Simulation summary

formula	symmetry	functional	incompressibility [GPa]
intermetallic BaMg$_2$ZnGa	I4mm	DFT (PBEsol)	39